V2Al2B [Amm2] / PET-MAD-S 1.6 (machine-learned potential) (remark: doubtful: the cell and its end members may not have kept one structure) / energy of mixing from V2B3 and V2Al3 in the Cmcm structure 243.9 meV/atom